First-principles data

Formula	Symmetry	Functional	Density [g cm⁻³]	Energy relative to the most stable decomposition products [meV per atom]	Atomization energy per atom [eV/atom]
SrZnS2	Pca21	r2SCAN	3.76	39	3.98
Cu2RhO2F	Cmcm	r2SCAN	6.10	186	4.10